Calculations on an ordered monolayer of the thiol C6H6S (R-SH → RS* + ½ H2, R = phenyl) on bare Ru(0001) (4.54 molecules per nm², 2 per cell) with rev-vdW-DF2 yield a mean number of bonds to the surface of 3 per molecule and a mean bond length from the molecule's S to the surface's Ru of 2.31 Å.
Calculations on Ga on Sn's site in free-standing monolayer SnS (puckered) with rev-vdW-DF2 (remark: one charge is never the lowest in HSE06 (negative U); such values missed their lab check) yield a transition level above valence band (+1/0) of 0.86 eV, a transition level below conduction band (+1/0) of 0.65 eV, a transition level relative to the vacuum level (+1/0) of -3.93 eV, a transition level above valence band (0/-1) of 0.62 eV, a transition level below conduction band (0/-1) of 0.88 eV and a transition level relative to the vacuum level (0/-1) of -4.17 eV.
With transition-state theory on r2SCAN+rVV10, we obtain for the reaction O-H* + AlMe2(OiPr) → O-AlMe(OiPr)* + CH4 (first ligand exchange) on hydroxyl-covered (0001) face of hexagonal La$_{2}$O$_{3}$ with an areal density of 10.0 OH nm⁻² (1.20 nm² surface cell) (remark: this method missed its lab check on barriers; a higher saddle may lie on the way) a log10 of the rate constant of crossing the barrier in s⁻¹ (from the adsorbed state, 100 °C) of 2.1, a log10 of the rate constant of crossing the barrier in s⁻¹ (from the adsorbed state, 200 °C) of 4.3, a log10 of the rate constant of crossing the barrier in s⁻¹ (from the adsorbed state, 300 °C) of 5.7 and a log10 of the rate constant of crossing the barrier in s⁻¹ (from the adsorbed state, 400 °C) of 6.7.
With HSE06 on r2SCAN+rVV10 geometries, we obtain for a free-standing (110) film of 7 cation layers cut from zinc blende (F-43m) AlN (indices in the a, b, c = 4.4, 4.4, 4.4 Å setting, adsorbate-free) (remark: not checked against measurements; the k-mesh can miss a band edge) an ionisation energy (mean of both faces) of 6.29 eV, an electron affinity (mean of both faces) of 2.45 eV and a theoretical band gap (counting any surface states) of 3.83 eV.
With r2SCAN + harmonic transition-state theory, we obtain for an O vacancy near the interface of amorphous Al2O3 on amorphous InGaZn4O7 (6.7 Å into the amorphous InGaZn4O7 from interface 2, total charge +1, reaction: H in the O vacancy → the vacancy + H on a nearby anion) (remark: one path at one site in one model; the products have a lower arrangement; only H's modes are counted; no tunnelling; not checked against measurements) a kinetic isotope effect on the reverse rate, hydrogen over deuterium (at 125 °C) of 5.0 and a kinetic isotope effect on the reverse rate, hydrogen over deuterium (at 400 °C) of 2.6.
With rev-vdW-DF2, we obtain for solid Cu(C7H10F6NO)2 (C7H10F6NO has SMILES CNC(C)CC([O-])(C(F)(F)F)C(F)(F)F) (molecular crystal, space group P2/c, 2 formula units per primitive cell) (remark: this method missed its lab check on differences between like compounds; probably too high, as the crystal has no thermal expansion or disorder) a sublimation entropy at 298 K and 1 bar of 218 J/(mol K).
With r2SCAN, we obtain for an O atom (neighbours Zn at 1.94 Å (which has 4 O), Ga at 1.98 Å (4 O), In at 2.24 Å (5 O), In at 2.32 Å (6 O); 2.32 Å from the defect) at an O vacancy (charge +2; the missing O was bonded to 2 Ga and 1 Zn; nearest metals Ga at 2.1 Å, Zn at 2.4 Å, Zn at 3.1 Å, Ga at 3.2 Å and Zn at 3.5 Å) in amorphous In-Ga-Zn oxide (In:Ga:Zn = 1:1:2) (remark: not checked against measurements; a learned potential made the glass; without the cell's charged background, about 0.2 eV higher per unit of positive charge; with the core hole its sign may differ) an initial-state O 1s binding-energy shift (relative to its element's mean in the defect-free film) of 1.01 eV and an initial-state O 1s binding-energy shift (relative to the same atom without the defect) of 1.04 eV.
Calculations on the aqueous cleavage of the Si-N bond of Si(OH)3-NHSiH3 (a cluster model of silicon nitride) by HF2⁻ with NH4⁺ (3 further explicit waters, etchant at 1 mol/L, its parts already together, associative path) with r2SCAN-D4/SMD//B3LYP-D4 (remark: this method missed its lab check; ωB97M-V's Si-N barriers are far below those from measured etch rates) yield a Gibbs energy barrier at 25 °C (largest rise from the reactants or any minimum reached first) of 47.1 kJ/mol and a log10 of the Eyring rate per bond in s⁻¹ (25 °C, 1 mol/L of preassociated etchant) of 4.5.